Computed values

Be3Zn3TeSe5 [Cm] by r²SCAN+D3(BJ)-ATM+SOC -> E_mix (ref. BeZnTe2 and BeZnSe2, both R3m) 31.95 meV/atom
BeZnTeSe [P1] by MACE-MPA-0 (machine-learned potential) -> E_mix (ref. BeZnTe2 and BeZnSe2, both R3m) 42.01 meV/atom